{"compound": "Co2AlGe2", "system": "thin film exposing the (0001) face, approximately 9 Å thick, indexed in the unit cell of the ordered structure", "method": "DFT (r2SCAN)", "density of states within about 0.2 eV of the Fermi level [states/eV per atom]": 0.372}
{"compound": "InAl2As2Sb", "space_group": "P3m1", "system": "neutral vacant Sb site (next to 1 Al and 3 In), supercell of 48 atoms", "method": "DFT (r2SCAN)", "remark": "doubtful", "net spin moment of the cell [μB]": 0.354, "largest spin moment on one atom [μB]": 0.050}
{"compound": "Mg4Co", "space_group": "I4/m", "method": "hybrid DFT (HSE06)", "density of states within about 0.4 eV of the Fermi level [states/eV per atom]": 0.255}
{"compound": "HgZn3S3Se", "space_group": "R3m", "method": "DFT (PBEsol)", "elastic constant C13 [GPa]": 45.79, "elastic constant C33 [GPa]": 128.8, "elastic constant C44 [GPa]": 23.32, "Poisson's ratio (Hill average)": 0.330, "longitudinal speed of sound in a polycrystal [km/s]": 4.340, "transverse speed of sound in a polycrystal [km/s]": 2.185}
{"compound": "AgBS2", "space_group": "C2/c", "system": "(001) surface, 9.2 Å film", "method": "HSEsol", "theoretical band gap [eV]": 2.7}
{"compound": "BaOsTeO6", "space_group": "P312", "system": "neutral native Ba interstitial, supercell of 27 atoms", "method": "rSCAN", "net spin moment of the cell [μB]": 4, "largest spin moment on one atom [μB]": 1.475}
{"compound": "B8P2As2BiSb3", "space_group": "Pm", "method": "PET-OMAD-S (machine-learned potential)", "transverse speed of sound in a polycrystal [km/s]": 3.666, "elastic Debye temperature [K]": 485.9}
{"compound": "Na2SrCoO4", "space_group": "I-4", "system": "(100) surface, 5.7 Å film", "method": "hybrid DFT (HSE06)", "theoretical band gap [eV]": 2.7}
{"compound": "TlInB2O6", "space_group": "R-3", "method": "DFT (r2SCAN)", "density [g/cm³]": 6.573, "mean distance to the nearest neighbour [Å]": 1.546, "lattice constant a [Å]": 4.918, "lattice constant c [Å]": 15.81, "mean distance from In to its 6 nearest neighbours [Å]": 2.167, "mean distance from Tl to its 6 nearest neighbours [Å]": 2.270}
{"compound": "LuCuPbSe3", "space_group": "Cmcm", "system": "Cd substituting for Lu, 1 in 6", "method": "PET-OMat-S (machine-learned potential)", "substitution energy [eV]": 3.8}
{"compound": "Sn5Ge3Te4", "space_group": "Cm", "method": "rVV10", "volume [Å³ per atom]": 34}
{"compound": "AgTeI", "space_group": "C2/m", "method": "HISS+SOC", "theoretical band gap [eV]": 1.1}
{"compound": "Ag5Al4", "space_group": "I4/mmm", "method": "EAM (force field)", "elastic constant C44 [GPa]": 39.51, "Poisson's ratio (Hill average)": 0.373, "longitudinal speed of sound in a polycrystal [km/s]": 4.531, "transverse speed of sound in a polycrystal [km/s]": 2.038, "elastic Debye temperature [K]": 267.5}
{"compound": "Cs2AgAuCl6(100) surface", "space_group": "I4/mmm", "system": "14.4 Å slab", "method": "HISS+SOC", "electron affinity [eV]": 4.8}
{"compound": "W5As4(110) surface", "space_group": "I4/m", "system": "20.3 Å slab", "method": "rVV10", "work function [eV]": 4.3}
{"compound": "MgAg2GeO4", "space_group": "I-4", "method": "SevenNet-0 (machine-learned potential)", "volume [Å³ per atom]": 14}
{"compound": "ZrCrAlC(11-20) surface", "space_group": "P-6m2", "system": "7.7 Å slab", "method": "DFT (PBEsol)", "work function [eV]": 3.3}
{"compound": "Ru4Co4Ni3Rh", "space_group": "Fmm2", "method": "DFT (PBEsol)", "magnetic moment [μB per atom]": 0.6}
{"compound": "CoPd(10-11) surface", "space_group": "R-3m", "system": "9.1 Å slab", "method": "GAM", "remark": "doubtful: it includes the strain energy of another functional's geometry", "surface energy [J/m²]": 1.4}
{"compound": "Ag2HgSnS2Se2", "space_group": "C2", "system": "As-for-S substitution, 1/8 substitution", "method": "DFT (r2SCAN)", "substitution energy [eV]": 1.2}
{"compound": "In2Ga5GeP2As6", "space_group": "Amm2", "system": "distant dopant pair", "method": "hybrid DFT (HSE06)", "theoretical gap between filled and empty levels [eV]": 0.000}
{"compound": "Ta4Ga2N", "space_group": "Pbam", "method": "HSE12s", "density of states within about 0.4 eV of the Fermi level [states/eV per atom]": 0.304}
{"compound": "CaMgYZn", "space_group": "F-43m", "system": "Al-for-Zn substitution, 1/8 substitution", "method": "r²SCAN+SOC", "substitution energy [eV]": -0.3}
{"compound": "ThNiAl", "space_group": "P31m", "system": "Ge-for-Al substitution, 1/9 substitution", "method": "r²SCAN-L", "remark": "doubtful: it includes the strain energy of another functional's geometry", "substitution energy [eV]": -0.1}